Simulation summary

r2SCAN+rVV10 gives the reaction O-H* + SiMe(NMe2)3 → O-SiMe(NMe2)2* + HNMe2 (SiMe(NMe2)3 = tris(dimethylamino)(methyl)silane) on amorphous SiO2 with 4.1×10¹⁴ OH/cm² (in-plane cell area 1.45 nm²) (remark: this method missed its lab check on barriers; one patch of a glass that a learned potential made; the slab has a lower form) an activation barrier (from the adsorbed state) of 0.77 eV, a transition-state energy (relative to the separated reactants) of -0.50 eV and a largest barrier from a minimum on the path itself of 0.91 eV. DFT-r2SCAN predicts that an O atom (bonded to 2 In and 1 Ga; to 2 In and 2 Ga without the defect; 2.08 Å from the defect) at interstitial H (charge -1; as a hydroxyl; nearest metals Ga at 2.5 Å, Ga at 2.7 Å, In at 2.7 Å, Zn at 2.7 Å and Ga at 2.8 Å) in amorphous form of InGaZnO4 (remark: not checked against measurements; a learned potential made the glass; it may ionize in a larger cell; metals trap two of the electrons, and in HSE06 such forms are almost never as stable as charge +1; includes a lasting rearrangement of the glass; without the cell's charged background, about 0.2 eV higher per unit of positive charge; with the core hole its sign may differ) has an initial-state O 1s binding-energy shift (relative to its element's mean in the defect-free film) of 0.04 eV and an initial-state O 1s binding-energy shift (relative to the same atom without the defect) of -0.58 eV.